DFT results

0.25 ML O(hcp)/Ru(0001)-(2×2), surface Ru atom (bonded to H and 9 Ru, and to C and Mo of the adsorbate; 1.1 Å below the adsorbate-free surface's top heavy atom) beside intact adsorbed Mo(C6H6)2, 0.99 nm⁻² coverage by RPBE ΔSCF on r2SCAN+rVV10 geometries (remark: its lab check passed, but had no case like this; partly dissociated, with a bond stretched by over 18%; at best metastable, as a reacted form is lower; a bond of the surface opens) → core-level Ru 3d5/2 binding energy (from the Fermi level, calibrated to one measured line) 279.74 eV, core-level Ru 3d5/2 binding-energy shift (relative to the substrate's own line) -0.25 eV